Simulation summary

| crystal | symmetry | functional | formation energy [eV/atom] |
|---|---|---|---|
| Ba2HgP2 | Cmc21 | r2SCAN+rVV10 | -1.01 |